compound  space group  system  method  remark  energy relative to the P3m1 order with 40% unlike pairs [meV/atom]
CdMg2O4Zn  P3m1, #156  ordering with P3m1 symmetry, 20% of pairs unlike  PBE  -  3.698
In2GaAlN4  P3m1  P3m1 order with 20% unlike pairs  PBE+D3(BJ)  doubtful: it includes the strain energy of another functional's geometry  4.547
Cd4SSe2Te  P3m1, #156  ordering with P3m1 symmetry, 10% of pairs unlike  SCAN  doubtful: it includes the strain energy of another functional's geometry  -0.592
Ga2InAlP4  P3m1  P3m1 order with 30% unlike pairs  PET-OMat-S (machine-learned potential)  -  -0.962